Calculated properties

[PBEsol ΔSCF on r²SCAN+rVV10 geometries] Ru(0001) with a quarter monolayer of atomic oxygen adsorbed at hcp hollows in a (2×2) arrangement, surface Ru atom (bonded to O and 9 Ru, and to O of the adsorbate; 1.1 Å below the adsorbate-free surface's top heavy atom; one of 2 alike) beside intact adsorbed butanal, coverage 0.99 per nm² (remark: its lab check passed, but had no case like this): core-level Ru 3d5/2 binding energy (from the Fermi level, calibrated to one measured line) = 280.23 eV, core-level Ru 3d5/2 binding-energy shift (relative to the substrate's own line) = 0.24 eV